At the GGA-PBEsol level, monoclinic Ga2AlN2Sb (space group Cm, No. 8) (remark: without LO-TO splitting) shows a top zone-centre optical mode of 708 1/cm.
According to GGA-PBEsol, EuMnSbF (space group Pmmn) (at 3 GPa) (remark: without LO-TO splitting) has a top zone-centre optical mode of 285 1/cm.
According to r²SCAN, monoclinic Ta5Ru (space group C2/m, No. 12) (+3% uniaxial strain along [010], other dimensions held) (remark: without LO-TO splitting) has a top zone-centre optical mode of 197 1/cm.
According to r²SCAN, cubic CoPt3Si8 (space group Pm-3m, No. 221) (remark: without LO-TO splitting) has a top zone-centre optical mode of 433 1/cm.
At the r²SCAN level, BaCuAs (space group P-6m2) (remark: without LO-TO splitting) shows a top zone-centre optical mode of 176 1/cm.
At the r²SCAN level, tetragonal TaMo4 (space group I4/m, No. 87) (+2.4% biaxial strain in the (001) plane) (remark: without LO-TO splitting) shows a top zone-centre optical mode of 244 1/cm.
At the PET-OMAD-S (machine-learned potential) level, hexagonal Zn3S2Te (space group P6_3mc, No. 186) (remark: without LO-TO splitting) shows a top zone-centre optical mode of 330 1/cm.
At the GGA-PBEsol level, cubic MgLaScIn (space group F-43m, No. 216) (remark: without LO-TO splitting) shows a top zone-centre optical mode of 213 1/cm.
At the revPBE0 level, orthorhombic BeHgCdTe3 (space group Imm2, No. 44) (remark: without LO-TO splitting) shows a top zone-centre optical mode of 430 1/cm.
According to r²SCAN, orthorhombic GdMoN3 (space group Cmcm, No. 63) (remark: without LO-TO splitting) has a top zone-centre optical mode of 934 1/cm.
At the rVV10 level, β-PbO (space group Pbcm, No. 57) (+1% biaxial strain in the (100) plane, other dimensions held) (remark: without LO-TO splitting) shows a top zone-centre optical mode of 394 1/cm.
According to r²SCAN, orthorhombic Pb3Ge5 (space group Amm2, No. 38) (+2.25% biaxial strain in the (010) plane, other dimensions held) (remark: without LO-TO splitting) has a top zone-centre optical mode of 220 1/cm.
At the PET-OMAD-S (machine-learned potential) level, cubic Nb3Rh (space group Pm-3n, No. 223) (remark: without LO-TO splitting) shows a top zone-centre optical mode of 262 1/cm.
According to PET-MAD-S 1.6 (machine-learned potential), monoclinic Ti2MoZr6N3 (space group C2/m, No. 12) (-1% uniaxial strain along [010]) (remark: without LO-TO splitting) has a top zone-centre optical mode of 685 1/cm.
At the GGA-PBEsol level, C54 TiGe2 (+2% biaxial strain in the (100) plane) (remark: without LO-TO splitting) shows a top zone-centre optical mode of 287 1/cm.
At the PET-MAD-S 1.6 (machine-learned potential) level, pyrite-type SnO2 (+1% uniaxial strain along [111]) (remark: without LO-TO splitting) shows a top zone-centre optical mode of 658 1/cm. Experiment gives unstrained SnO2 (rutile, P42/mnm) a highest zone-centre phonon of 777 cm⁻¹ (single crystal, B2g mode).